Calculated properties

crystal	space group	theory	enthalpy of formation [eV per atom]
Ba<sub>4</sub>Au<sub>2</sub>AsP	P2/m	MS1	-0.97
rubidium lanthanum silver iodide (Rb<sub>2</sub>LaAgI<sub>6</sub>)	P-3m1	vdW-DF3-opt1	-1.54